First-principles data

According to DFT (r2SCAN), an O atom (bonded to 4 In; 3.52 Å from the defect) at interstitial H (charge -1; as H on metal; nearest metals Zn at 1.6 Å, In at 2.6 Å, Zn at 2.7 Å, Ga at 3.1 Å and Zn at 3.1 Å) in amorphous 5:1:6 indium-gallium-zinc oxide (remark: not checked against measurements; a learned potential made the glass; usually not the lowest form at this charge; includes a lasting rearrangement of the glass; without the cell's charged background, about 0.2 eV higher per unit of positive charge; with the core hole its sign may differ) has a ΔE_B(O 1s, initial state) with respect to the pristine-film O average of 0.29 eV and an initial-state contribution to the O 1s binding energy shift, referenced to the same atom with no defect present of 0.13 eV.
At the DFT (r2SCAN) level, an O atom (bonded to 4 Zn; 2.93 Å from the defect) at an O vacancy with one H 2.8 Å away (charge -1; as H on metal; the missing O was bonded to 1 Ga and 2 Zn; the metals nearest to the vacant site are Zn at 1.5 Å, Ga at 1.6 Å, Zn at 1.9 Å, Zn at 3.2 Å and Zn at 3.5 Å) in amorphous Ga-Zn oxide (Ga:Zn = 1:5) (remark: not checked against measurements; a learned potential made the glass; metals trap two of the electrons, and in HSE06 such forms are almost never as stable as charge +1; without the cell's charged background, about 0.2 eV higher per unit of positive charge; with the core hole its sign may differ) shows a ΔE_B(O 1s, initial state) with respect to the pristine-film O average of -0.04 eV and an initial-state contribution to the O 1s binding energy shift, referenced to the same atom with no defect present of -0.43 eV.
At the DFT (r2SCAN) level, an O atom (bonded to 4 In; 3.13 Å from the defect) at an O vacancy (charge 0; the missing O was bonded to 2 In and 1 Ga; nearest metals In at 1.4 Å, Ga at 1.8 Å, In at 2.9 Å, In at 3.3 Å and Zn at 3.5 Å) in amorphous In-Ga-Zn oxide (In:Ga:Zn = 3:1:1) (remark: not checked against measurements; a learned potential made the glass; includes a lasting rearrangement of the glass; with the core hole its sign may differ) shows a ΔE_B(O 1s, initial state) with respect to the pristine-film O average of 0.81 eV and an initial-state contribution to the O 1s binding energy shift, referenced to the same atom with no defect present of 0.11 eV.
At the DFT (r2SCAN) level, an O atom (bonded to 1 Ga and 2 Zn; 3.71 Å from the defect) at interstitial H (charge -1; as a hydroxyl; nearest metals Zn at 2.3 Å, Zn at 2.5 Å, Ga at 2.6 Å, Ga at 2.6 Å and Zn at 2.7 Å) in amorphous 1:3:6 indium-gallium-zinc oxide (remark: not checked against measurements; a learned potential made the glass; it may ionize in a larger cell; metals trap two of the electrons, and in HSE06 such forms are almost never as stable as charge +1; without the cell's charged background, about 0.2 eV higher per unit of positive charge; with the core hole its sign may differ) shows a ΔE_B(O 1s, initial state) with respect to the pristine-film O average of -0.46 eV and an initial-state contribution to the O 1s binding energy shift, referenced to the same atom with no defect present of 0.07 eV.